First-principles data

Calculations on an O atom (bonded to 3 In and 1 Ga; 3.40 Å from the defect) at an O vacancy (charge 0; the missing O was bonded to 1 In, 1 Ga and 1 Zn; nearest metals In at 1.8 Å, Zn at 1.9 Å, Ga at 2.3 Å, In at 2.9 Å and In at 3.5 Å) in amorphous InGaZnO4 with r2SCAN (remark: not checked against measurements; a learned potential made the glass; with the core hole its sign may differ) yield an initial-state oxygen 1s core-electron binding energy minus its mean value in the film without defects of 0.19 eV and an initial-state O 1s core-level binding energy shift relative to the same atom in the defect-free structure of 0.18 eV.